| Compound | Space group | Theory | Electron mean free path λ at room temperature (r2SCAN) [nm] |
|---|---|---|---|
| Re3H | P6322 | phonons alone in r2SCAN, at 300 K | 5.3 |